We ran r²SCAN on a neutral native O interstitial (O_{i}) in Cs3SO4F in P-43m, cubic (36-atom cell, from the pure elements) and found that its formation energy is 3.15 eV. We ran r2SCAN+rVV10 on the neutral Y vacancy (VY) (20-fold site) in Y3Fe8Ni in R-3m, rhombohedral (36-atom cell, from the pure elements) (remark: doubtful: it includes the strain energy of another functional's geometry) and found that its formation energy is 4.09 eV.